{"formula": "thermal ALD of platinum films on Pt(111) from PtF6, with B2H6 as the second reactant", "case": "doses: 10 Pa for 2 s then 100 Pa for 10 s, with 5 s purges", "xc": "a mean-field microkinetic model on optB88-vdW//rev-vdW-DF2 (worse than guessing on published processes)", "remark": "this model missed its lab check; depends on steps whose barriers are unknown; saturation is unsure, as dense layers rebuild the surface", "upper temperature limit of the ALD window (scanned from 50 to 400 °C) [°C]": 400}
{"formula": "thermal ALD of Rh on Rh(100) from Rh(acac)(CO)2, then O2", "case": "doses: 10 Pa for 2 s then 100 Pa for 10 s, with 5 s purges, acac: acetylacetonate", "xc": "a mean-field microkinetic model on rev-vdW-DF2 (worse than guessing on published processes)", "remark": "this model missed its lab check; the model has no sink for the precursor's carbon, so any that stays limits growth; no sign that the precursor is stable; saturation is unsure, as dense layers rebuild the surface; the precursor may go on decomposing, so the real window may end far lower; the film may be impure", "upper temperature limit of the ALD window (scanned from 50 to 400 °C) [°C]": 400}
{"formula": "thermal ALD of Ir on Ir(100) from Ir(EtCp)(cod), then N2H4", "case": "doses: 10 Pa for 2 s then 100 Pa for 10 s, with 5 s purges, cod: 1,5-cyclooctadiene", "xc": "a mean-field microkinetic model on r2SCAN+rVV10//rev-vdW-DF2 (worse than guessing on published processes)", "remark": "this model missed its lab check; the model has no sink for the precursor's carbon, so any that stays limits growth; no sign that the precursor is stable", "upper temperature limit of the ALD window (scanned from 50 to 400 °C) [°C]": 400}
{"formula": "thermal MoBr4/SiH2I2 ALD of MoSi2 on tetragonal MoSi2(110) with Mo/Si termination", "case": "doses: 10 Pa for 2 s then 100 Pa for 10 s, with 5 s purges", "xc": "a mean-field microkinetic model on rev-vdW-DF2 (worse than guessing on published processes)", "remark": "this model missed its lab check; growth from the precursor alone may be false; some by-products' volatility is assumed; by-products leave only because the model's crowding weakens their binding; a dose's limit may be the assumed depth at some temperatures; near this end, the outcome rests on a by-product's vapour pressure, which is very unsure", "upper temperature limit of the ALD window (scanned from 50 to 400 °C) [°C]": 400}